Simulation summary

Q: What does r2SCAN+rVV10 give for CuLa₂CsTeS₃ (space group Cmcm)?
A: The band centre from the valence band top (filled shells, Cu 3d) is -1.42 eV, the electrons per atom (filled shells, Te 5s) is 1.7, the band centre from the valence band top (filled shells, Te 5s) is -10.03 eV, the electrons per atom (filled shells, Te 5p) is 4.7, the band centre from the valence band top (filled shells, Te 5p) is -1.53 eV and the electrons per atom (filled shells, S 3p) is 4.8.

Q: What does r2SCAN meta-GGA give for Li₃KGeS₄ (space group P1̄)?
A: The band centre from the valence band top (filled shells, S 3p) is -1.45 eV.

Task: estimate the r2SCAN+rVV10 result for In₂Be₂HgCl₆ (space group P1̄).
Answer: band centre from the valence band top (filled shells, Cl 3p) -3.57 eV

Task: estimate the r2SCAN+rVV10 result for InCuSrSe₃ (space group P2₁/m).
Answer: band centre from the valence band top (filled shells, Se 4p) -3.12 eV

Task: estimate the r2SCAN+rVV10 result for In₂Sr₂BaAs₄ (space group C2/m).
Answer: band centre from the valence band top (filled shells, As 4s) -10.42 eV, electrons per atom (filled shells, As 4p) 4.3 and band centre from the valence band top (filled shells, As 4p) -2.37 eV

Task: estimate the r2SCAN+rVV10 result for InK₄Br₄Cl (space group I4/m).
Answer: band centre from the valence band top (filled shells, Br 4p) -2.19 eV, electrons per atom (filled shells, Cl 3p) 5.7 and band centre from the valence band top (filled shells, Cl 3p) -2.58 eV

Q: What does r2SCAN+rVV10 give for ZrCuTlTe₂Se (space group Cmcm)?
A: The band centre from the valence band top (filled shells, Zr 4d) is -3.14 eV, the electrons per atom (filled shells, Te 5s) is 1.8, the band centre from the valence band top (filled shells, Te 5s) is -11.42 eV, the electrons per atom (filled shells, Te 5p) is 4.5, the band centre from the valence band top (filled shells, Te 5p) is -2.84 eV and the electrons per atom (filled shells, Se 4p) is 4.7.

Q: What does r2SCAN+rVV10 give for Ag₃Gd₂CsTe₅ (space group Cmcm)?
A: The band centre from the valence band top (filled shells, Gd 4f) is -5.59 eV, the electrons per atom (filled shells, Te 5s) is 1.7, the band centre from the valence band top (filled shells, Te 5s) is -11.04 eV, the electrons per atom (filled shells, Te 5p) is 4.7 and the band centre from the valence band top (filled shells, Te 5p) is -2.42 eV.

Task: estimate the r2SCAN meta-GGA result for CrPaS4 (space group C2/c).
Answer: band centre from the valence band top (filled shells, S 3p) -2.44 eV

Q: What does r2SCAN+rVV10 give for LaAgSe2 (space group P-421m)?
A: The band centre from the valence band top (filled shells, Se 4p) is -2.25 eV.

Q: What does r2SCAN+rVV10 give for CsCeAuS3 (space group P21/m)?
A: The band centre from the valence band top (filled shells, Ce 4f) is -1.05 eV, the electrons per atom (filled shells, S 3p) is 4.6 and the band centre from the valence band top (filled shells, S 3p) is -2.15 eV.

Task: estimate the r2SCAN+rVV10 result for BePaBaAs₃ (space group P2₁/m).
Answer: band centre from the valence band top (filled shells, As 4s) -9.74 eV, electrons per atom (filled shells, As 4p) 3.8 and band centre from the valence band top (filled shells, As 4p) -1.75 eV

Task: estimate the r2SCAN+rVV10 result for GaSeS (space group P1).
Answer: band centre from the valence band top (filled shells, S 3p) -3.16 eV

Task: estimate the r2SCAN+rVV10 result for NbHgCs₂Br₆ (space group R3̄m).
Answer: band centre from the valence band top (filled shells, Br 4p) -3.21 eV

Task: estimate the r2SCAN+rVV10 result for Ac₂YTl₃Se₆ (space group C2/m).
Answer: band centre from the valence band top (filled shells, Ac 5f) -2.30 eV, electrons per atom (filled shells, Se 4p) 4.6 and band centre from the valence band top (filled shells, Se 4p) -2.16 eV

Q: What does r2SCAN+rVV10 give for YbSrCs₂As₂ (space group P4̄m2)?
A: The band centre from the valence band top (filled shells, As 4s) is -10.26 eV, the electrons per atom (filled shells, As 4p) is 4.5 and the band centre from the valence band top (filled shells, As 4p) is -2.21 eV.